SrTeF6 [C2/m] was studied in GGA-PBEsol, where its heat of formation equals -2.77 eV/atom.